Simulation summary

crystal; system; functional; calculated direct band gap [eV]
monazite-type strontium chromate(VI); structure from r2SCAN relaxation; r2SCANh; 3.99